Simulation summary

At the HSE06+SOC level, electrons in BiAsSe3 (space group R3m) shows a thermoelectric power at 900 K and a carrier density of 1e+18 cm⁻³ of -140 μV K⁻¹, a thermoelectric power at 900 K and a carrier density of 1e+19 cm⁻³ of -258 μV K⁻¹ and a thermoelectric power at 900 K and a carrier density of 1e+20 cm⁻³ of -150 μV K⁻¹.

According to HSE06+SOC, electrons in Ag2PdCl4 (space group Cmce) has a thermoelectric power at 900 K and a carrier density of 1e+18 cm⁻³ of -781 μV K⁻¹, a thermoelectric power at 900 K and a carrier density of 1e+19 cm⁻³ of -583 μV K⁻¹, a thermoelectric power at 900 K and a carrier density of 1e+20 cm⁻³ of -384 μV K⁻¹ and a thermoelectric power at 900 K and a carrier density of 1e+21 cm⁻³ of -182 μV K⁻¹.